LiNbO3-type FeO3Sc | r2SCAN+U shifted to the HSE06 gap | refractive index at 589 nm (across c): 2.27 | refractive index at 589 nm (along c): 2.20
SnTe4Y2 in C2/m, monoclinic | r2SCAN+rVV10 shifted to the HSE06 gap | refractive index at 589 nm (nearly perpendicular to the ab plane): 3.86 | refractive index at 589 nm (along b): 4.51 | refractive index at 589 nm (at 9° from a): 4.63
I2Pb2Se in R-3m, rhombohedral | r2SCAN+rVV10 shifted to the HSE06 gap | refractive index at 589 nm (across c): 3.44 | refractive index at 589 nm (along c): 3.33
CoO5RuSr in C2/c, monoclinic | r2SCAN+U shifted to the HSE06 gap | refractive index at 589 nm (at 33° from c): 2.86 | refractive index at 589 nm (along b): 3.01 | refractive index at 589 nm (at 55° from a): 3.10
BeO6Si2V in C2/c, monoclinic | r2SCAN+U shifted to the HSE06 gap | refractive index at 589 nm (along a): 1.69 | refractive index at 589 nm (along b): 1.70 | refractive index at 589 nm (perpendicular to the ab plane): 1.72
AgCs2F4 in Cmce, orthorhombic | r2SCAN shifted to the HSE06 gap | refractive index at 589 nm (along a): 1.67 | refractive index at 589 nm (along b): 1.97 | refractive index at 589 nm (along c): 1.97
C14H10BrN3 in Cc, monoclinic | r2SCAN+rVV10 shifted to the HSE06 gap | refractive index at 589 nm (at 40° from a): 1.61 | refractive index at 589 nm (along b): 2.27 | refractive index at 589 nm (at 45° from c): 2.50
Ca3F2Pb in Cmcm, orthorhombic | r2SCAN shifted to the HSE06 gap | refractive index at 589 nm (along a): 2.55 | refractive index at 589 nm (along b): 4.09 | refractive index at 589 nm (along c): 4.13
C13H15CuN3O5 in Pc, monoclinic | r2SCAN+rVV10 shifted to the HSE06 gap | refractive index at 589 nm (along b): 1.58 | refractive index at 589 nm (at 16° from a): 1.70 | refractive index at 589 nm (at 30° from c): 1.79
IKMgNiO6 in P312, trigonal | r2SCAN shifted to the HSE06 gap | refractive index at 589 nm (across c): 1.75 | refractive index at 589 nm (along c): 1.64
C13H14BrNO4 in C2, monoclinic | r2SCAN+rVV10 shifted to the HSE06 gap | refractive index at 589 nm (at 18° from a): 1.64 | refractive index at 589 nm (along b): 1.77 | refractive index at 589 nm (at 17° from c): 1.80
NaO12Ti2V3 in R-3c, rhombohedral | r2SCAN shifted to the HSE06 gap | refractive index at 589 nm (across c): 2.21 | refractive index at 589 nm (along c): 2.17